Simulation summary

Within r²SCAN+rVV10, tBuCOOH adsorbed on bare Cu(111) (associative (non-dissociative) adsorption at 1.14 nm⁻²) is found to have a shortest bond from adsorbate O to surface Cu of 2.07 Å, a largest Δd(C-O) on adsorption of -0.035 Å and a largest Δd(O-H) on adsorption of 0.021 Å.